{"compound": "BaGeAs2O8", "space_group": "C2/m", "system": "(001)-plane biaxial strain: -2%", "method": "GW (G0W0@r²SCAN)", "calculated bandgap energy [eV]": 6.16}
{"compound": "Ga2SeTe2", "space_group": "Cc", "system": "(010)-plane biaxial strain: -0.5%", "method": "PBEsol", "remark": "doubtful", "static dielectric constant ε_0": 13.8}
{"compound": "TiAs2O6Cl2", "space_group": "P-3", "method": "r²SCAN+D3(BJ)", "volume per atom [Å^3/atom]": 19.7}
{"compound": "fluorite-type Al2Au", "method": "HSE06", "electronic DOS in a window of about ±0.4 eV centered on the Fermi energy [states/eV per atom]": 0.301}
{"compound": "AuNa2KSe2", "space_group": "Pnnm", "method": "r2SCAN", "shear modulus (VRH average) [GPa]": 10.54, "Young's modulus E in the Hill approximation [GPa]": 27.24, "Poisson's ratio (Hill)": 0.292, "aggregate compressional wave velocity V_P [km/s]": 2.815, "v_t (polycrystal) [km/s]": 1.524}
{"compound": "Sc4P3S", "space_group": "Pm-3m", "method": "r2SCAN", "formation energy per atom [eV/atom]": -1.86}
{"compound": "AlCo3Sc2", "space_group": "R-3m", "method": "TPSS", "electronic DOS in a window of about ±0.2 eV centered on the Fermi energy [states/eV per atom]": 1.113}
{"compound": "AlGa2AsSb2", "space_group": "P3m1", "system": "+2.25% [0001] uniaxial strain, lateral dimensions fixed", "method": "PET-OMat-S (machine-learned potential)", "remark": "without LO-TO splitting", "maximum zone-center phonon frequency (no LO-TO splitting) [cm-1]": 305}